[RPBE//rev-vdW-DF2] Si2H6(ads) → SiH3SiH2(ads) + H(ads) on MoSi2(112) (tetragonal, Si termination, I precoverage 5.6 nm⁻²), supercell area of 1.24 nm² (remark: not checked against measurements; the surface itself rearranges; the layer rearranges into a higher form than its reference, and a lower one may exist; the search may have missed a lower arrangement of the layer): reaction energy (each species adsorbed separately) = 0.70 eV
[rev-vdW-DF2//r²SCAN+rVV10] otherwise bare GaN(10-10) with its in-plane lattice constants changed by −1.5%, reaction CH3* + H* → CH4(g) (recombinative desorption) at two bonded surface atoms (Ga-CH3 and N-H), 1.28 nm² supercell (remark: not checked against measurements): reaction energy (to the separated products) = 1.53 eV, reaction energy (to the adsorbed products, before desorption) = 1.34 eV, desorption energy of the gaseous product = 0.20 eV
[optB88-vdW//rev-vdW-DF2] conversion of Rh(acac)3 adsorbed on Rh(100) to surface-bound Rh(CH3C(O)CHC(CH2)O)(acac)2 plus one hydrogen adatom, acac: acetylacetonate (remark: this method puts whole depositions too far uphill): reaction energy (each species adsorbed separately) = -1.81 eV
[r²SCAN+rVV10] hydroxylated α-Al2O3(0001), with 15.3 bridging OH per nm², reaction O-H* + YCp3 → O-Y(C5H5)2* + CpH (first ligand exchange), 1.37 nm² cell (remark: not checked against measurements): reaction energy (from the separated reactants to the separated products) = -0.42 eV, reaction energy (from the separated reactants to the separated products, at the best site found) = -0.74 eV, reaction energy (from the separated reactants to the adsorbed products, before desorption) = -1.05 eV, desorption energy of the gaseous product = 0.63 eV
[r²SCAN+rVV10//rev-vdW-DF2] AlH3(N(CH3)3)* decomposition to AlH3* and N(CH3)3* on the aluminum-terminated (10-11) surface of Ni2Al3 (remark: this method puts whole depositions too far uphill): reaction energy (each species adsorbed separately) = 0.12 eV
[PBE0-D3(BJ) on r²SCAN+rVV10 geometries] a-BN (sp²), reaction B-N + H2S → B-SH + H-N of one molecule with one B-N bond, arithmetic mean across 3 typical bonds (remark: the same calculation in r2SCAN+rVV10 missed its lab check on reaction energies; the glass is a bond-switching model; at some sites the attacked bond doesn't fully break): reaction energy (from the free gas and the empty glass, negative if favourable) = 0.53 eV
[r²SCAN+rVV10//rev-vdW-DF2] surface reaction AlH(CH3)2(a) → AlH(CH3)(a) + CH3(a) on Al-terminated RuAl(100) with Ru preadsorbed at 22.3 atoms nm⁻², supercell area of 1.07 nm² (remark: this method puts whole depositions too far uphill; a bond is so stretched that an adsorbate may be little more than its pieces; the program warned about an electronic state; an adsorbed state may be short-lived; it may split as it lands; the surface itself rearranges; the layer rearranges into a lower form than its reference; the layer has a lower arrangement that the search missed; the layer is metastable): reaction energy (each species adsorbed separately) = -0.38 eV
[RPBE//rev-vdW-DF2] surface reaction Ta(CH3)(NH)Cl2* → Ta(NH)Cl2* + CH3* on the N termination of ε-phase TaN(10-11) (remark: this method puts whole depositions too far uphill): reaction energy (each species adsorbed separately) = -0.51 eV
[RPBE//rev-vdW-DF2] SiHCl3* scission to SiCl3* + H* over Ni-terminated δ-phase Ni2Si (100) (lattice axes b < a < c) carrying 2.9 preadsorbed PF3 per nm², supercell area of 1.05 nm² (remark: not checked against measurements; the layer rearranges into a higher form than its reference, and a lower one may exist; an adsorbed state may be short-lived; it may split as it lands): reaction energy (each species adsorbed separately) = -0.31 eV
[r²SCAN+rVV10] OSG network (SiCOH) of composition Si22C22O33H66 with as many CH3 groups as silicon atoms, reaction Si-CH3 + H2S → Si-SH + CH4 of one molecule with one Si-CH3 bond, arithmetic mean across 3 typical bonds (remark: this method missed its lab check on reaction energies; the glass is a bond-switching model): reaction energy (from the free gas and the empty glass, with the by-product removed to the gas, negative if favourable) = -0.68 eV
[r²SCAN+rVV10//rev-vdW-DF2] the reaction Al(CH3)3* → Al(CH3)2* + CH3* on Al/Ni-terminated NiAl(110) precovered with 2.4 acac per nm², 1.64 nm² cell, acac: acetylacetonate (remark: this method puts whole depositions too far uphill): reaction energy (each species adsorbed separately) = -0.66 eV
[r²SCAN+rVV10//rev-vdW-DF2] the reaction cyclo[C(CH3)(NCH3)N(CH3)Si]* → SiC(CH3)(NCH3)2* on Co(0001) (remark: not checked against measurements): reaction energy (each species adsorbed separately) = 0.28 eV
[RPBE//rev-vdW-DF2] dissociation of adsorbed CH3CH2I into adsorbed C2H5 and I on F-precovered Mo(110) (10.7 F atoms per nm²), supercell area of 1.12 nm² (remark: not checked against measurements; the layer rearranges into a higher form than its reference, and a lower one may exist; the layer has a lower arrangement that the search missed): reaction energy (each species adsorbed separately) = -1.25 eV
[rev-vdW-DF2 on r²SCAN+rVV10 geometries] a-SnO2, reaction Sn-O + HCl → Sn-Cl + H-O of one molecule with one Sn-O bond, one representative bond, d(Sn–O) = 2.07 Å, forming ∠Sn–O–Sn = 113° and 128°, attacked Sn bound to 5 O, leaving O to 3 Sn (remark: the same calculation in r2SCAN+rVV10 missed its lab check on reaction energies; a learned potential made the glass; other bonds change too; the search is unsure in glasses with a metal; the molecule falls apart with no barrier; the attacked bond doesn't fully break; includes a lasting rearrangement of the glass): reaction energy (from the free gas and the empty glass, negative if favourable) = 2.64 eV
[optB88-vdW//rev-vdW-DF2] the reaction NiCl2* + H* → NiCl* + HCl* on Ni/Si-terminated NiSi(010) (axes b < a < c) (remark: this method puts whole depositions too far uphill): reaction energy (each species adsorbed separately) = 1.01 eV
[rev-vdW-DF2 on r²SCAN+rVV10 geometries] a-Zn2SiO4, reaction Zn-O + HCl → Zn-Cl + H-O of one molecule with one Zn-O bond, lowest of all such bonds tested (remark: the same calculation in r2SCAN+rVV10 missed its lab check on reaction energies; a learned potential made the glass; the search is unsure in glasses with a metal; the attacked bond doesn't fully break): reaction energy (from the free gas and the empty glass, negative if favourable) = -1.88 eV
[RPBE//rev-vdW-DF2] the reaction TaCl* → Ta* + Cl* on Si-terminated TaSi2(10-12) precovered with 15.7 Si per nm², 1.53 nm² cell (remark: this method puts whole depositions too far uphill; an adsorbed state may be short-lived; the surface itself rearranges; the layer rearranges into a lower form than its reference; the layer has a lower arrangement that the search missed; the layer is metastable): reaction energy (each species adsorbed separately) = 0.77 eV
[RPBE//rev-vdW-DF2] dissociation step *SiClN(CH3)2 → *N(CH3)2 + *SiCl on the (0001) facet of Ti5Si3 terminated by both Si and Ti (remark: not checked against measurements; the program warned about an electronic state): reaction energy (each species adsorbed separately) = 0.49 eV
[r²SCAN+rVV10//rev-vdW-DF2] reaction Me-amd* → CH3CNCH3* + CH3N* on Al/Cu-terminated η2-CuAl(001) (axes b < c < a), Me-amd: N,N'-dimethylacetamidinate (remark: not checked against measurements): reaction energy (each species adsorbed separately) = 0.70 eV
[RPBE//rev-vdW-DF2] SiCl2CH3* → SiClCH3* + Cl* on the Si-terminated Mo5Si3(110) surface (remark: not checked against measurements): reaction energy (each species adsorbed separately) = -0.75 eV
[r²SCAN+rVV10//rev-vdW-DF2] dissociation of adsorbed SiHF3 into adsorbed SiF3 and H on the Co/Si-terminated CoSi2(110) surface (remark: not checked against measurements): reaction energy (each species adsorbed separately) = -0.98 eV
[HSE06-D3(BJ)//r²SCAN+rVV10] otherwise clean adatom-terminated Ge(111)(2×2), reaction F* + H* → HF(g) (recombinative desorption) at an adatom and the nearest rest atom (Ge-F and Ge-H), 1.66 nm² supercell (remark: not checked against measurements): reaction energy (to the separated products) = 1.12 eV, reaction energy (to the adsorbed products, before desorption) = 0.80 eV, desorption energy of the gaseous product = 0.32 eV
[r²SCAN+rVV10//rev-vdW-DF2] bond scission in Mo(NH3)P(PF3)* to give Mo(NH3)P* and PF3* on a β-Mo2N(001) slab terminated by Mo and N atoms (remark: this method puts whole depositions too far uphill): reaction energy (each species adsorbed separately) = 0.27 eV
[r²SCAN+rVV10//rev-vdW-DF2] decomposition of CHCCHCC* to CCCHCC* + H* on the Al/Co termination of CoAl(110) in the presence of preadsorbed aluminum (14.3 atoms/nm²), supercell area of 0.91 nm² (remark: not checked against measurements; the surface itself rearranges; the slab's lower magnetic state isn't used): reaction energy (each species adsorbed separately) = 0.40 eV